Simulation summary

Crystal	Space group	Method	Magnetic anisotropy constant [MJ/m³]	Magnetic anisotropy energy [meV per magnetic atom]	Magnetic anisotropy field [T]	Magnetic hardness parameter	Bound on the energy product [kJ/m³]	Spin magnetisation [T]
Ti5WMn6 intermetallic	Cmmm, #65	r2SCAN + SOC	0.13	0.021	1.5	1.86	9	0.22